* F on an interstitial site at the C54-TiSi2(010)/Si(001) interface, 0.67×10¹⁴ cm⁻²: r2SCAN (remark: another sort of site lies lower; the contact is strongly strained; an idealized interface; this method failed its lab check) energy of segregation from the silicon interior to the interface -1.55 eV, E_seg (bulk C54-TiSi2 → interface) -2.11 eV